Calculated properties

* tetragonal GeO₂ (I4₁/amd, tetragonal): rigid-ion Morse (force field) lowest optical phonon frequency at Γ (imaginary shown as negative) 240.2 cm⁻¹